formula, space group, case, functional, remark, result
zinc-blende GaAs, F-43m, "Ga on As's site, charge +1, spin 3/2, about Td symmetry", PBEsol on HSE06 geometries, the ground state is unsure, integrated spin density summed over all As sites 1.30 electrons; integrated spin density summed over all Ga sites 1.70 electrons
α-quartz silicon(IV) oxide, -, "As_Si-H_i associate, defect charge -1, electron spin 1/2, point symmetry ~C1", HSE06, this charge is never the stable one, integrated spin density summed over all As sites 0.68 electrons; integrated spin density summed over all H sites 0.02 electrons; integrated spin density summed over all O sites 0.29 electrons; integrated spin density summed over all Si sites 0.02 electrons